Compound & Space group & System & Method & Remark & Result \\
\hline
tetragonal InNi$_3$Mg$_4$ & P4/mmm & - & rSCAN & - & average DOS within approximately ±0.2 eV of the Fermi level 0.444 states/eV per atom \\
cubic CoV$_3$ & Pm$\bar{3}$n & uniaxial [001] strain of -1% & r2SCAN+rVV10 & - & calculated electronic band gap 0.0 eV \\
hexagonal Sn$_2$InAu$_9$ & P$\bar{6}$m2 & (0001) plane strained biaxially by -3% & DFT-r2SCAN & - & unit cell dimension a 3.484 Å; lattice parameter c 23.24 Å; density 14.44 g/cm3; mean distance to the closest neighbouring atom 2.786 Å; min. Sn–1NN distance 2.811 Å; maximum distance from Sn to its first-shell neighbors 2.815 Å \\
tetragonal Al$_6$CrTa & P4/mmm & - & DFT-r2SCAN & doubtful & elastic constant C$_{44}$ 109.7 GPa; element-resolved orbital moment for the most magnetic element 0.012 Bohr magnetons; ν$_H$ 0.166; longitudinal wave velocity of the polycrystalline aggregate 6.942 km s⁻¹; transverse wave speed c$_T$ in a polycrystalline solid 4.393 km s⁻¹; Debye temperature (elastic) 582.0 K \\
monoclinic C$_{10}$H$_4$N$_2$S$_2$ & P2$_1$/c & - & r2SCAN+D3(BJ) & - & min. S–1NN distance 1.707 Å; maximum distance from S to its first-shell neighbors 1.729 Å \\
HfTi4N5 & I4/mmm & - & r2SCAN+SOC & - & average DOS within approximately ±0.2 eV of the Fermi level 0.411 states/eV per atom \\
orthorhombic Al$_3$CuAgNi$_3$ & Pmm2 & - & DFT-r2SCAN & - & average DOS within approximately ±0.2 eV of the Fermi level 0.443 states/eV per atom \\
tetragonal Al$_5$CuCo$_4$ & P4/mmm & - & PET-OMat-S (machine-learned potential) & - & volume 12 Å3/atom \\